Q: What does r2SCAN give for Ti5Ga2Sb (I4/mcm)?
A: The plasma frequency is 2.30 eV, the rms Fermi velocity is 2.14 ×10⁵ m/s, the resistivity times mean free path is 21.5 ×10⁻¹⁶ Ω m², the lowest plasma frequency is 2.17 eV, the highest plasma frequency is 2.37 eV and the resistivity times mean free path along best axis is 20.3 ×10⁻¹⁶ Ω m².

Task: estimate the r2SCAN result for Sc2NbSi2 (P4/mbm).
Answer: plasma frequency 2.19 eV, rms Fermi velocity 3.03 ×10⁵ m/s, resistivity times mean free path 33.2 ×10⁻¹⁶ Ω m², lowest plasma frequency 1.39 eV, highest plasma frequency 2.49 eV and resistivity times mean free path along best axis 26.3 ×10⁻¹⁶ Ω m²

Task: estimate the r2SCAN result for SrYB12 (Fm-3m).
Answer: plasma frequency 4.04 eV, rms Fermi velocity 9.41 ×10⁵ m/s and resistivity times mean free path 28.6 ×10⁻¹⁶ Ω m²

Task: estimate the r2SCAN result for Ca5Sn (Cmmm).
Answer: plasma frequency 2.61 eV, rms Fermi velocity 3.98 ×10⁵ m/s, resistivity times mean free path 31.0 ×10⁻¹⁶ Ω m², lowest plasma frequency 2.58 eV, highest plasma frequency 2.66 eV and resistivity times mean free path along best axis 26.8 ×10⁻¹⁶ Ω m²

Q: What does r2SCAN give for ordered Ti2In0.5Ga0.5N (P-6m2)?
A: The plasma frequency is 3.25 eV, the rms Fermi velocity is 3.48 ×10⁵ m/s, the resistivity times mean free path is 18.3 ×10⁻¹⁶ Ω m², the lowest plasma frequency is 2.47 eV, the highest plasma frequency is 3.58 eV and the resistivity times mean free path along best axis is 16.4 ×10⁻¹⁶ Ω m².

Task: estimate the r2SCAN result for PuRhAsH (P4/nmm).
Answer: plasma frequency 1.20 eV, rms Fermi velocity 1.44 ×10⁵ m/s, resistivity times mean free path 60.9 ×10⁻¹⁶ Ω m², lowest plasma frequency 1.16 eV, highest plasma frequency 1.28 eV and resistivity times mean free path along best axis 59.4 ×10⁻¹⁶ Ω m²

Task: estimate the r2SCAN result for Ta2AuC (P6_3/mmc).
Answer: plasma frequency 5.51 eV, rms Fermi velocity 6.03 ×10⁵ m/s, resistivity times mean free path 10.3 ×10⁻¹⁶ Ω m², lowest plasma frequency 5.25 eV, highest plasma frequency 5.64 eV and resistivity times mean free path along best axis 9.44 ×10⁻¹⁶ Ω m²

Task: estimate the r2SCAN result for Mg2MnPd5 (Pbam).
Answer: plasma frequency 4.37 eV, rms Fermi velocity 6.15 ×10⁵ m/s, resistivity times mean free path 16.8 ×10⁻¹⁶ Ω m², lowest plasma frequency 3.95 eV, highest plasma frequency 4.66 eV and resistivity times mean free path along best axis 15.3 ×10⁻¹⁶ Ω m²

Q: What does r²SCAN+rVV10 give for C20H20F6O4PS12 (P-1)?
A: The plasma frequency is 0.72 eV, the rms Fermi velocity is 1.66 ×10⁵ m/s, the resistivity times mean free path is 169 ×10⁻¹⁶ Ω m², the lowest plasma frequency is 0.02 eV, the highest plasma frequency is 1.16 eV and the resistivity times mean free path along best axis is 71.5 ×10⁻¹⁶ Ω m².

Q: What does r2SCAN give for ScPd4Ga2Al (R-3m)?
A: The plasma frequency is 5.88 eV, the rms Fermi velocity is 7.22 ×10⁵ m/s, the resistivity times mean free path is 10.5 ×10⁻¹⁶ Ω m², the lowest plasma frequency is 5.39 eV, the highest plasma frequency is 6.10 eV and the resistivity times mean free path along best axis is 9.84 ×10⁻¹⁶ Ω m².

Q: What does r2SCAN give for Y2Ru5GeB2 (P4/mbm)?
A: The plasma frequency is 3.62 eV, the rms Fermi velocity is 3.12 ×10⁵ m/s, the resistivity times mean free path is 13.9 ×10⁻¹⁶ Ω m², the lowest plasma frequency is 2.84 eV, the highest plasma frequency is 4.81 eV and the resistivity times mean free path along best axis is 9.58 ×10⁻¹⁶ Ω m².

Task: estimate the r2SCAN result for Ti2Ta4C3Sb3 (C2/c).
Answer: plasma frequency 3.84 eV, rms Fermi velocity 5.89 ×10⁵ m/s, resistivity times mean free path 20.6 ×10⁻¹⁶ Ω m², lowest plasma frequency 3.70 eV, highest plasma frequency 4.10 eV and resistivity times mean free path along best axis 18.6 ×10⁻¹⁶ Ω m²